crystal & space group & functional & result \\
\hline
YBi3O6 & P21 & DFT (r2SCAN) & magnetization M 0.0 μB/atom \\
Zn2Al3Sb3Te2 & C2 & r²SCAN+rVV10 & calculated E$_g$ 1.7 eV \\